Simulation summary

* B2 RhAl, Al-site Li (Li_{Al}), on 1 of 16 sublattice sites: PET-MAD-S 1.6 (machine-learned potential) substitution energy 0.88 eV
* post-perovskite MgGeO3 (#63), Ge-site Co (Co_{Ge}), on 1 of 6 sublattice sites: r2SCAN+rVV10 substitution energy 2.39 eV
* trigonal La2Fe3 (#164), Fe-site Mn (Mn_{Fe}) (6-fold site), on 1 of 18 sublattice sites: r²SCAN substitution energy 0.36 eV
* Ta2Nb2RuCo7 (C2/m), Au substituting for Co (site 3 of 4), 1 in 21: PBEsol substitution energy 0.98 eV
* rock-salt InP (Fm-3m), Pd substituting for In, 1 in 16: PBEsol substitution energy -0.51 eV
* tetragonal Nb5Te4 (#87), Te-site Se (Se_{Te}), on 1 of 12 sublattice sites: r2SCAN-L (remark: doubtful: it includes the strain energy of another functional's geometry) substitution energy -0.59 eV
* rhombohedral Cr2MoVO6 (#146), Cr-site Bi (Bi_{Cr}) (site 2 of 2), on 1 of 8 sublattice sites: LDA (remark: doubtful: it includes the strain energy of another functional's geometry) substitution energy 4.88 eV
* Nb3Ir (Pm-3n), Pb substituting for Nb, 1 in 24: HSE06 substitution energy 1.88 eV
* tetragonal Ag2Cu (#129), Ag-site Pd (Pd_{Ag}) (13-fold site), on 1 of 16 sublattice sites: r²SCAN substitution energy -0.48 eV
* CaPt2O4 (P42/mmc), Cu substituting for Pt, 1 in 8: SevenNet-l3i5 (machine-learned potential) substitution energy -0.09 eV
* chalcopyrite ZnGeAs2, Ge-site Pt (Pt_{Ge}), on 1 of 8 sublattice sites: PBEsol substitution energy 0.77 eV
* cubic MnCo2Al (#225), Mn-site Cu (Cu_{Mn}), on 1 of 8 sublattice sites: MACE-MPA-0 (machine-learned potential) substitution energy 0.84 eV
* rhombohedral Al4C3, C-site S (S_{C}) (6-fold site), on 1 of 21 sublattice sites: PBEsol+D3(BJ) (remark: doubtful: it includes the strain energy of another functional's geometry) substitution energy 0.63 eV
* cubic MnAl12 (#204), Mn-site W (W_{Mn}), on 1 of 4 sublattice sites: HSE06 (remark: doubtful: it includes the strain energy of another functional's geometry) substitution energy -1.75 eV
* L12 PdCu3, Cu-site Ta (Ta_{Cu}), on 1 of 24 sublattice sites: MACE-MPA-0 (machine-learned potential) substitution energy 0.05 eV
* tetragonal FeNi5P (#123), Fe-site Ru (Ru_{Fe}), on 1 of 4 sublattice sites: PBEsol substitution energy 1.08 eV
* hexagonal La2AuZnSi2 (#187), La-site Y (Y_{La}), on 1 of 8 sublattice sites: SOGGA (remark: doubtful: it includes the strain energy of another functional's geometry) substitution energy -0.01 eV
* hexagonal ScTe (#194), Sc-site Mn (Mn_{Sc}), on 1 of 16 sublattice sites: SevenNet-l3i5 (machine-learned potential) substitution energy 1.45 eV
* cubic Cu3AsSe4 (#215), As-site P (P_{As}), on 1 of 8 sublattice sites: r²SCAN substitution energy 0.11 eV
* rhombohedral GdNiAl4Ge2 (#166), Ge-site Si (Si_{Ge}), on 1 of 8 sublattice sites: PBEsol substitution energy 0.22 eV
* orthorhombic Zr5SnGe2 (#69), Ge-site Al (Al_{Ge}), on 1 of 8 sublattice sites: PET-OMat-S (machine-learned potential) substitution energy 1.17 eV
* trigonal Hf5TaC4N2 (#164), Hf-site Na (Na_{Hf}) (site 3 of 3), on 1 of 15 sublattice sites: MS1 (remark: doubtful: it includes the strain energy of another functional's geometry) substitution energy 3.54 eV
* tetragonal Ti3Pd5 (#123), Ti-site Ni (Ni_{Ti}) (next to 9 Pd and 5 Ti), on 1 of 12 sublattice sites: r2SCAN+rVV10 substitution energy 1.01 eV
* tetragonal Al2NP (#115), N-site O (O_{N}), on 1 of 8 sublattice sites: SCAN+rVV10 (remark: doubtful: it includes the strain energy of another functional's geometry) substitution energy -1.97 eV
* HfVGa (Imma), W substituting for V, 1 in 12: PBEsol (remark: doubtful: it relaxed to a cell whose proportions differ from the given one's by over 8%) substitution energy 0.21 eV
* MgAuCuO4 (Imma), Ca substituting for Mg, 1 in 4: PBEsol (remark: doubtful: it relaxed to a cell whose proportions differ from the given one's by over 8%) substitution energy -0.91 eV
* trigonal RhCu3Al6 (#156), Al-site In (In_{Al}) (site 1 of 6), on 1 of 18 sublattice sites: LDA (remark: doubtful: it includes the strain energy of another functional's geometry) substitution energy 0.59 eV
* Ga4NP3 (Pmm2), Se substituting for P (site 2 of 2), 1 in 12: SevenNet-0 (machine-learned potential) substitution energy -0.36 eV
* orthorhombic BaSr2Pd (#63), Sr-site Ca (Ca_{Sr}), on 1 of 12 sublattice sites: r²SCAN substitution energy -0.04 eV
* triclinic Cu3Mo2O9 (#2), O-site H (H_{O}) (site 3 of 9), on 1 of 18 sublattice sites: PBEsol (remark: doubtful: the cells may be in different spin or electronic states, so their differences needn't come from the stated change) substitution energy 2.81 eV
* gamma TiAl, Ti-site Y (Y_{Ti}), on 1 of 16 sublattice sites: HSE06 substitution energy 1.09 eV
* mullite-type Bi2Al4O9, Bi-site Ge (Ge_{Bi}), on 1 of 4 sublattice sites: r2SCAN+D3(BJ)-ATM substitution energy 0.61 eV